At the rev-vdW-DF2 level, the reaction AlBr3* → AlBr2* + Br* on Al-terminated D023-ZrAl3(110) (remark: this method missed its lab check) shows an activation energy from the adsorbed reactant of 0.02 eV and an E$_{TS}$ relative to the gas-phase reactant of -2.36 eV.